DFT results

Calculations on Pd2Cr2WMo3N2 (space group Fmmm) with DFT (PBEsol) yield an atomic volume of 13 Å3/atom. Calculations on BaSr4Ca (space group Amm2) with PET-OMAD-S (machine-learned potential) yield an atomic volume of 51 Å3/atom.